Calculated properties

We ran r2SCAN+rVV10 on Sn2SrGe2 (P-3m1) and found that its DOS within ~0.2 eV of EF is 0.240 states/eV per atom.
When the (11-20) surface of CsRbLa2O4 (P-6m2) (5.6 Å film) is calculated with HSEsol, the computed energy band gap is 2.34 eV.
We ran SevenNet-0 (machine-learned potential) on Zn2SnGeW2O12 (P-3) and found that its transverse sound velocity vt of the polycrystalline aggregate is 3.086 km/s and its Debye temperature from elastic constants is 461.4 K.
When a neutral Al vacancy (8-fold site) in CrFe5Al4 (P4/mmm) (40-atom cell) is calculated with OFR2, the DOS within ~0.4 eV of EF is 0.931 states/eV per atom, the spin polarisation of the electronic states near the Fermi level is 4.19 %, the M_tot per cell is 12.85 μ_B and the largest single-site spin moment (m_max) is 1.644 μ_B.
We ran r2SCAN-L on the neutral titanium vacancy (VTi) (next to 10 Al and 2 Ti) in Al3PtTi2 (Imma) (24-atom supercell, elemental reference states) (remark: doubtful: it includes the strain energy of another functional's geometry) and found that its E_f is 2.40 eV.
We ran vdW-DF2 on a Ga4PtRu3(10-10) slab (R-3m) (3.7 Å thin film) and found that its vacuum work function is 4.59 eV.
When neutral interstitial aluminum (Al(i)) in Al3Ir2La (Cmcm) (24-atom supercell, elemental reference states) is calculated with r²SCAN, the E_f is 2.05 eV.
We ran r2SCAN+SOC on the neutral niobium vacancy (VNb) (14-fold site) in MoW7Nb2Ta2 (P3m1) (supercell size: 36 atoms) and found that its DOS within ~0.4 eV of EF is 0.529 states/eV per atom.
We ran AM05 on Sn3Co2Y3 (P-1) and found that its DOS within ~0.4 eV of EF is 0.698 states/eV per atom.
We ran HSE on the (100) surface of Mo5Ag (P2/m) (5.3 Å film) and found that its DOS within ~0.2 eV of EF is 0.552 states/eV per atom.
We ran GGA-PBEsol on a Sn3Pd2Ca3(010) slab (C2/m) (11.5 Å thin film) and found that its vacuum work function is 4.01 eV.
When Fe2Ca2Ge2N (C2/m) is calculated with HSE, the DOS within ~0.2 eV of EF is 0.285 states/eV per atom.
We ran r²SCAN on InTi6Sb2 (P-62m) and found that its mean atomic volume is 19.0 Å3/atom.
We ran GGA-PBEsol on bismuth replacing scandium (BiSc) (14-fold site) in Sc3GeN (Cmcm) (substituted fraction x = 1/18) and found that its substitution energy E_sub is 2.86 eV.
When RuN2 (Pnnm) is calculated with LDA (remark: doubtful: it includes the strain energy of another functional's geometry), the E_f is -0.09 eV per atom.
When a neutral Se vacancy in PbSn2SSe2 (I4/mmm) (30-atom cell, from the pure elements) is calculated with HSE (remark: doubtful: it includes the strain energy of another functional's geometry), the E_f is 1.99 eV.
When InGaAl3N5 (Cm) is calculated with HSE, the computed widest gap in the density of states around EF is 3.124 eV and the computed E_LUMO − E_HOMO is 3.124 eV.
We ran r²SCAN on Pb3SnS3Se (R3m) and found that its E_f is -0.61 eV per atom.
When the (100) surface of La2Au2Al (P4/mbm) (11.8 Å film) is calculated with HSE, the vacuum work function is 2.55 eV.
When TaMgGe (P4/nmm) is calculated with GGA-PBEsol, the DOS within ~0.2 eV of EF is 0.377 states/eV per atom.
When the (100) surface of Cu2GeSeTe2 (Imm2) (6.4 Å film) is calculated with r²SCAN, the vacuum work function is 4.84 eV.
We ran vdW-DF3-opt2 on a neutral Ni vacancy in Sc4NiCu3 (P4/mmm) (32-atom cell) and found that its DOS within ~0.4 eV of EF is 0.819 states/eV per atom.
We ran TM on sulfur replacing phosphorus (SP) (site 1 of 2) in hexagonal zirconium monophosphide (substituted fraction x = 1/16) (remark: doubtful: it includes the strain energy of another functional's geometry) and found that its substitution energy E_sub is -0.33 eV.
We ran r2SCAN+rVV10 on indium replacing thallium (InTl) in TlHCl2 (P2_1/m) (substituted fraction x = 1/8) and found that its substitution energy E_sub is 0.52 eV.